DFT results

| compound | symmetry | system | method | remark | result |
|---|---|---|---|---|---|
| HfS3 | P21/m | Rh substituting for Hf, 1 in 8 | r2SCAN+rVV10 | - | net spin magnetic moment per cell 1 μ_B; maximum local spin moment 0.130 μ_B |
| GaAl5As5Sb | P3m1 | neutral Al-on-Ga antisite, 48-atom cell, from the pure elements | HSE06 hybrid DFT | doubtful: it includes the strain energy of another functional's geometry | defect formation enthalpy ΔHf -0.27 eV |
| rock-salt YSe | Fm-3m | (001) surface, 5.7 Å film | DFT-LDA | - | E_vac − EF 3.33 eV |
| Co2AlSi2 | No. 164 | Ga substitutional on Si (GaSi), 1 of 18 replaced | BEEF-vdW | - | substitution energy 0.55 eV |